| crystal | space group | case | functional | calculated VBM–CBM gap [eV] |
|---|---|---|---|---|
| barium titanium vanadium sulfide (Ba2TiVS6) | P-3m1, no. 164 | +2% biaxial strain in the (0001) plane, other dimensions held | GGA-PBEsol | 0.0 |
| intermetallic Mo6RuNi | Pm-3, no. 200 | -3% uniaxial strain along [001] | GGA-PBEsol | 0.0 |
| SnSiO4 | Pmn2_1, no. 31 | - | GGA-PBE | 1.7 |
| WMoO6 | P4mm | - | HSE06@PBE | 1.8 |
| zirconium titanium nickel silicide (Zr2TiNiSi4) | Pm, no. 6 | -1% biaxial strain in the (010) plane | GGA-PBEsol | 0.0 |
| Pt2Pd2GeSi3 | Pm, no. 6 | -1.5% uniaxial strain along [001] | r2SCAN meta-GGA | 0.0 |
| K2MgO2 | Immm | - | HSE06@PBE | 2.6 |
| Sn6SiO8 | P6_3mc, no. 186 | -2.4% biaxial strain in the (0001) plane | HSE06 hybrid DFT | 2.0 |